DFT results

(101)-oriented alpha-cristobalite SiO2 with a silanol number of 4.9 OH/nm2 (all single silanols), reaction Si-O-H* + LaCp3 → Si-O-La(C5H5)2* + CpH (next cycle's ligand exchange; following O-H* + SiCl4 → O-SiCl3* + HCl and then O-SiCl3* + H2O → O-SiCl2(OH)* + HCl and then O-SiCl2(OH)* + H2O → O-SiCl(OH)2* + HCl and then O-SiCl(OH)2* + H2O → O-Si(OH)3* + HCl; the grafted Si is bonded to one O of the surface), 1.63 nm² cell by r2SCAN+rVV10 (remark: this method missed its lab check on barriers) -> ΔE‡ relative to the adsorbed reactants 0.65 eV, TS energy relative to isolated reactants -0.81 eV, reverse activation barrier Ea,r with respect to the adsorbed products 0.36 eV